monoclinic ordered In0.2Ga0.8P0.4Sb0.6 [Cm], As_Sb (next to 2 Ga and 2 In), 1/9 substitution
functional: LDA
remark: doubtful: it includes the strain energy of another functional's geometry
ΔE_sub: -0.39 eV

trigonal SrCaGe (strontium calcium germanide) [P31m], Zr_Sr, 1/9 substitution
functional: HSE06
ΔE_sub: 1.74 eV

monoclinic lanthanum diselenide [P21/c], Bi_Se (next to 1 Se), 1/16 substitution
functional: AM05
remark: doubtful: it includes the strain energy of another functional's geometry
ΔE_sub: 1.03 eV

monoclinic Sr-In compound Sr3In11 [C2/m], Ge_In (10-fold site), 1/22 substitution
functional: r2SCAN
ΔE_sub: 0.49 eV

monoclinic Ba-Au-Cu compound BaAu8Cu4 [C2/m], Ag_Au (14-fold site), 1/16 substitution
functional: N12
remark: doubtful: it includes the strain energy of another functional's geometry
ΔE_sub: 0.05 eV

hexagonal Rh-Al compound Rh2Al5 [P63/mmc], Pd_Al (next to 8 Al and 4 Rh), 1/20 substitution
functional: PET-MAD-S 1.6 (machine-learned potential)
ΔE_sub: -0.29 eV

hexagonal Co-Al compound Co2Al5 [P63/mmc], Zn_Co (6-fold site), 1/8 substitution
functional: vdW-DF-C09
remark: doubtful: it includes the strain energy of another functional's geometry
ΔE_sub: 2.63 eV

tetragonal Rh-Sn compound RhSn2 [I4/mcm], Sc_Sn, 1/16 substitution
functional: optPBE-vdW
remark: doubtful: it includes the strain energy of another functional's geometry
ΔE_sub: -1.39 eV